adsorbed CH3CH2CCH on Co/Si-terminated CoSi2(110) | optB88-vdW//rev-vdW-DF2 (remark: the same calculation in rev-vdW-DF2 missed its lab check on binding energies) | harmonic free energy of adsorption at 10 Pa (200 °C): -1.14 eV | harmonic free energy of adsorption at 10 Pa (300 °C): -0.85 eV | harmonic free energy of adsorption at 10 Pa (400 °C): -0.56 eV
ZnF2/Pt(111) | optB88-vdW//rev-vdW-DF2 (remark: the same calculation in rev-vdW-DF2 missed its lab check on binding energies) | harmonic free energy of adsorption at 10 Pa (200 °C): -0.05 eV | harmonic free energy of adsorption at 10 Pa (300 °C): 0.16 eV | harmonic free energy of adsorption at 10 Pa (400 °C): 0.37 eV
O2 adsorbed on Al/Cu-terminated η2-CuAl(001) (axes b < c < a) | rev-vdW-DF2 (remark: this method missed its lab check on binding energies; some starts fell apart, so it may be short-lived) | harmonic free energy of adsorption at 10 Pa (200 °C): -2.27 eV | harmonic free energy of adsorption at 10 Pa (300 °C): -2.03 eV | harmonic free energy of adsorption at 10 Pa (400 °C): -1.79 eV
Al(CH3CH(CH2)CH3)2I adsorbate on the Al-terminated ZrAl3(110) surface (D0₂₃ structure) | rev-vdW-DF2 (remark: this method missed its lab check on binding energies; some starts fell apart, so it may be short-lived) | harmonic free energy of adsorption at 10 Pa (200 °C): -0.15 eV | harmonic free energy of adsorption at 10 Pa (300 °C): 0.15 eV | harmonic free energy of adsorption at 10 Pa (400 °C): 0.44 eV
SiH2Br2 adsorbed on Mo/Si-terminated tetragonal MoSi2(110) | rev-vdW-DF2 (remark: this method missed its lab check on binding energies; some starts fell apart, so it may be short-lived) | harmonic free energy of adsorption at 10 Pa (200 °C): -0.92 eV | harmonic free energy of adsorption at 10 Pa (300 °C): -0.67 eV | harmonic free energy of adsorption at 10 Pa (400 °C): -0.42 eV
NO/Ir(100) | rev-vdW-DF2 (remark: this method missed its lab check on binding energies) | harmonic free energy of adsorption at 10 Pa (200 °C): -1.37 eV | harmonic free energy of adsorption at 10 Pa (300 °C): -1.12 eV | harmonic free energy of adsorption at 10 Pa (400 °C): -0.87 eV
CH3F adsorbate on the Si termination of HfSi(210) (axis convention b < c < a) | rev-vdW-DF2 (remark: this method missed its lab check on binding energies) | harmonic free energy of adsorption at 10 Pa (200 °C): 0.47 eV | harmonic free energy of adsorption at 10 Pa (300 °C): 0.69 eV | harmonic free energy of adsorption at 10 Pa (400 °C): 0.89 eV
Al(EtCp)Cl2 adsorbed on Al/Ru-terminated RuAl(110) | r2SCAN+rVV10//rev-vdW-DF2 (remark: the same calculation in rev-vdW-DF2 missed its lab check on binding energies; an adsorbate's ring lies on the surface, and has nearly left its metal; the slab's lower magnetic state isn't used) | harmonic free energy of adsorption at 10 Pa (200 °C): -2.24 eV | harmonic free energy of adsorption at 10 Pa (300 °C): -1.93 eV | harmonic free energy of adsorption at 10 Pa (400 °C): -1.62 eV